Computed values

DFT-PBEsol gives polar orthorhombic (Pca21) ZrO2 with Ce on 25% of the cation sites (stress-free, one quasi-random Zr24Ce8O64 cell) (remark: not checked against measurements; the polar phase is strongly distorted) a ⟨ε_∞⟩ of 6.11.
DFT-PBEsol predicts that polar orthorhombic (Pca21) ZrO2 with Ce on 12.5% of the cation sites (stress-free, one quasi-random Zr28Ce4O64 cell) (remark: not checked against measurements) has a ⟨ε_∞⟩ of 5.83.
DFT-r2SCAN gives tetragonal P42/nmc ZrO2 with Ga substituting 12.5% of the cation sites and F substituting 6.25% of the anion sites (unstressed, disorder represented by a single Zr28Ga4O60F4 quasirandom cell) (remark: not checked against measurements; the tetragonal cell is distorted, and is tetragonal only on average) a ⟨ε_∞⟩ of 4.78.
DFT (LDA) predicts that Al,Y-codoped polar orthorhombic (Pca2_1) ZrO2 with Al on 6.25% and Y on 6.25% of the cation sites and compensating vacancies on 3.12% of the O sites (unstressed, disorder represented by a single Zr28Al2Y2O62 quasirandom cell) (remark: not checked against measurements; a more distorted form of the stress-free polar phase is lower) has a ⟨ε_∞⟩ of 5.26.